Computed values

According to vdW-DF3-opt2, YSc3Ga2N6 (space group P2/m) has an atomic volume of 11 Å^3/atom.
According to WC, VPd5 (space group Cmmm) has an atomic volume of 14 Å^3/atom.
According to MACE-MPA-0 (machine-learned potential), RuPt3 (space group P4/mmm) has an atomic volume of 15 Å^3/atom.
At the PET-OMAD-S (machine-learned potential) level, PdAlTe4 (space group C2/m) shows an atomic volume of 25 Å^3/atom.
At the rVV10 level, HfSn3SSe7 (space group P3m1) (-2.4% biaxial strain parallel to (0001)) shows an atomic volume of 26 Å^3/atom.
According to HSE06, InGaPBi (space group P3m1) has an atomic volume of 29 Å^3/atom.
According to rigid-ion Morse (force field), Sr3Sc2O6 (space group I4/mmm) (-1.2% biaxial strain parallel to (001)) has an atomic volume of 15 Å^3/atom.
At the HSE06 level, K3O4F (space group I4/mmm) shows an atomic volume of 18 Å^3/atom.
According to rigid-ion Morse (force field), Ba4SrO5 (space group I4/m) has an atomic volume of 20 Å^3/atom.
According to HSE06, Ti2MoPd (space group P4/mmm) has an atomic volume of 16 Å^3/atom.
At the HSE06+D3(BJ) level, Hg2AsI2 (space group P-1) shows an atomic volume of 32 Å^3/atom.
According to LDA, Hg4Zn2S3Se3 (space group P3m1) has an atomic volume of 24 Å^3/atom.